Simulation summary

With PBE0, we obtain for Li2Cu2NCl in Immm (+1% biaxial strain in the (010) plane) a theoretical minimum vertical band gap of 3.426 eV.

Calculations on PbZrO2Se in P4/mmm with PW91 yield a V/N of 19.3 Å³ per atom.